DFT results

According to r²SCAN+rVV10, (C$_{2}$H$_{10}$N$_{2}$)(Br$_{2}$)Br$_{2}$ (C2/m) has a volume of 13.2 Å³/atom.